Simulation summary

compound  symmetry  system  theory  remark  result
ordered Cu2Sn0.5Si0.5Te3  Cm, #8  -  N12  -  density of states within about 0.4 eV of the Fermi level 0.191 states/eV per atom
WC-type niobium mononitride  -  lanthanum-on-niobium substitution, 1 in 18  vdW-DF3-opt1  -  density of states within about 0.4 eV of the Fermi level 0.237 states/eV per atom
Y2Pd5Ag  I4/mmm, #139  neutral antisite yttrium on the palladium sublattice (next to 8 Pd and 4 Y), 32-atom cell  PBEsol  -  density of states within about 0.4 eV of the Fermi level 0.279 states/eV per atom
ordered Zn0.5Cd0.5WSe4  P2, #3  -  AM05  -  density of states within about 0.4 eV of the Fermi level 0.412 states/eV per atom
CuNi2Ag3Al2  Pmm2, #25  -  r²SCAN+rVV10  -  density of states within about 0.4 eV of the Fermi level 0.407 states/eV per atom
Sr4BiTe3  Pm-3m  -  PBEsol  -  density of states within about 0.4 eV of the Fermi level 0.478 states/eV per atom
YFeSi  P4/nmm, #129  zirconium-on-yttrium substitution, 1 in 8  PBEsol  -  density of states within about 0.4 eV of the Fermi level 0.928 states/eV per atom
Ti6In2N  P-3m1, #164  neutral indium-site vacancy, 27-atom cell  HSE06  -  density of states within about 0.4 eV of the Fermi level 0.821 states/eV per atom
δ-Pd2Al3  -  rhodium-on-aluminum substitution (6-fold site), 1 in 27  r2SCAN  -  density of states within about 0.4 eV of the Fermi level 0.311 states/eV per atom
Y3RhAgPdGa3  P-6, #174  -  PBEsol  -  density of states within about 0.4 eV of the Fermi level 0.700 states/eV per atom; highest zone-centre vibration of the computed cell 186.5 cm⁻¹; energy of mixing from Y3RhPd2Ga3 and Y3RhAg2Ga3 in the P-62m structure -2.009 meV/atom
paramontroseite vanadium dioxide  -  -  rev-vdW-DF2  -  density of states within about 0.4 eV of the Fermi level 0.534 states/eV per atom; spin polarisation near the Fermi level 85.91 %; largest spin moment on one atom 1.010 μB
WPt2  Immm  -  N12  -  density of states within about 0.4 eV of the Fermi level 0.528 states/eV per atom
Ti3GaC  R-3m  Pb substituting for Ga, 1 in 7  PBEsol  -  density of states within about 0.4 eV of the Fermi level 0.691 states/eV per atom
Ti2NbZn3  P4/mmm, #123  tantalum-on-titanium substitution, 1 in 8  r²SCAN+D3(BJ)  -  density of states within about 0.4 eV of the Fermi level 0.746 states/eV per atom
Y3GaO  Cmcm, #63  -  TASK  -  density of states within about 0.4 eV of the Fermi level 0.559 states/eV per atom
Ti9Ge2Te16  Cm, #8  close pair  HSE06  -  density of states within about 0.4 eV of the Fermi level 0.312 states/eV per atom
HfRuGa5  P4/mmm, #123  tungsten-on-hafnium substitution, 1 in 4  PBEsol  -  density of states within about 0.4 eV of the Fermi level 0.382 states/eV per atom
Pt2Si3  P6_3/mmc, #194  bismuth-on-silicon substitution (6-fold site), 16.7% Bi  LDA  -  density of states within about 0.4 eV of the Fermi level 0.376 states/eV per atom
Sr2Rh4InAs3  P-4m2, #115  neutral rhodium-site vacancy (site 2 of 3), 30-atom cell  r2SCAN  -  density of states within about 0.4 eV of the Fermi level 0.572 states/eV per atom
ZrRh  Cmcm  -  BLYP  -  density of states within about 0.4 eV of the Fermi level 0.640 states/eV per atom
LaNiO3  R-3c, #167  rhodium-on-nickel substitution, 12.5% Rh  r²SCAN-L  -  density of states within about 0.4 eV of the Fermi level 0.268 states/eV per atom; spin polarisation near the Fermi level 34.14 %; net spin moment of the cell 6.989 μB; largest spin moment on one atom 1.150 μB
HfTiNbTe6  Cm, #8  -  optB88-vdW  -  density of states within about 0.4 eV of the Fermi level 0.556 states/eV per atom; energy of mixing from Hf2NbTe6 and Ti2NbTe6 in the C2/m structure 2.839 meV/atom
Sn2Si4C3Ge3  Pm  -  LDA  doubtful  density of states within about 0.4 eV of the Fermi level 0.231 states/eV per atom
Pt4S3Te5  P3m1  -  optB88-vdW  -  density of states within about 0.4 eV of the Fermi level 0.341 states/eV per atom
WAl4  Cm, #8  indium-on-tungsten substitution (11-fold site), 1 in 9  r²SCAN+SOC  -  density of states within about 0.4 eV of the Fermi level 0.251 states/eV per atom
NbAu2  P6/mmm, #191  indium-on-niobium substitution, 1 in 9  r²SCAN+SOC  -  density of states within about 0.4 eV of the Fermi level 0.432 states/eV per atom
Hf2ZnAl3  R-3m, #166  -  r2SCAN  -  density of states within about 0.4 eV of the Fermi level 0.403 states/eV per atom
Bi5S8  F-43m, #216  oxygen-on-sulfur substitution (3-fold site), 1 in 16  r2SCAN  doubtful: the cells may differ in a second way, such as a distortion that only some of them made, so their differences needn't come from the stated change  density of states within about 0.4 eV of the Fermi level 0.208 states/eV per atom
WRu3Ge4  R3, #146  neutral antisite germanium on the tungsten sublattice, 32-atom cell  r²SCAN+SOC  -  density of states within about 0.4 eV of the Fermi level 0.506 states/eV per atom
Pd4Au3In2  C2/m  neutral Pd vacancy (next to 6 Au, 3 In and 3 Pd), 36-atom cell  r2SCAN  -  density of states within about 0.4 eV of the Fermi level 0.325 states/eV per atom
Pt2CuAl  P4/mmm, #123  rhodium-on-copper substitution, 1 in 8  optB88-vdW  -  density of states within about 0.4 eV of the Fermi level 0.349 states/eV per atom
ordered ScAs0.5Sb0.5  R-3m, #166  -  r2SCAN  -  density of states within about 0.4 eV of the Fermi level 0.167 states/eV per atom